## gas-phase reaction HfCl4 + HOSiH2OSiH2OH → Hf(OSiH2OSiH2OH)Cl3 + HCl, second reactant: a molecular model of a pair of neighbouring silanols; surface modeled: silica
ωB97X-D3(BJ) results
reacting Hf-Cl bond length in reactant 1: 2.31 Å
Hf–Cl Mayer bond order in the first reactant (reacting bond): 1.17
net charge on the Hf atom in reactant 1 by Hirshfeld partitioning: 0.66 e
H-O distance (shorter reacting bond in the second reactant): 0.96 Å
H-O Mayer bond order (shorter reacting bond in the second reactant): 0.94
H-O distance (longer reacting bond in the second reactant): 0.97 Å

## gas-phase reaction HfCpCl3 + cyclo[OSiH2OSiH2OSiH2] → Hf(OSiH2OSiH2OSiH2Cl)CpCl2, second reactant: a molecular model of a siloxane ring of three Si; surface modeled: silica
ωB97X-D3(BJ) results
reacting Hf-Cl bond length in reactant 1: 2.35 Å
Hf–Cl Mayer bond order in the first reactant (reacting bond): 1.10
net charge on the Hf atom in reactant 1 by Hirshfeld partitioning: 0.56 e
reacting Si-O bond distance in reactant 2: 1.64 Å
Mayer bond order of the reacting Si-O bond in the second reactant: 1.11
net atomic charge of the reacting Si in reactant 2 by Hirshfeld partitioning: 0.51 e

## gaseous HfCl(OH)2⁻, singlet, anion of: chlorodihydroxohafnium
ωB97X-D3(BJ) results
r(Hf-Cl): 2.431 Å
Hf–O distance (center to ligand): 1.979 Å
angle Cl-Hf-O: 121 °
∠O–Hf–O: 116 °

## transition state of the gas-phase reaction HfCpCl3 + SiH(NH2)3 → HfHCpCl2 + SiCl(NH2)3, singlet path; second reactant: a molecular model of a hydride on nitride; surface modeled: silicon nitride
ωB97X-D3(BJ) results
remark: another of the model's groups binds in the highest saddle, which may lie too low
interatomic distance R(Hf-Cl) of the cleaving bond: 2.81 Å
Mayer bond order (MBO) of the Hf–Cl bond being broken: 0.29
interatomic distance R(Si-H) of the cleaving bond: 2.05 Å
Mayer bond order (MBO) of the Si–H bond being broken: 0.23
length of the developing hafnium–hydrogen bond: 1.89 Å
Mayer bond order of the incipient Hf···H bond: 0.69

## vapor-phase ligand metathesis of HfCl4 with AlI3 giving HfCl3I and AlClI2
ωB97X-D3(BJ) results
reacting Hf-Cl bond length in reactant 1: 2.31 Å
Hf–Cl Mayer bond order in the first reactant (reacting bond): 1.17
net charge on the Hf atom in reactant 1 by Hirshfeld partitioning: 0.66 e
reacting Al-I bond distance in reactant 2: 2.43 Å
Mayer bond order of the reacting Al-I bond in the second reactant: 1.29
aluminum partial charge in reactant 2 (Hirshfeld scheme): 0.35 e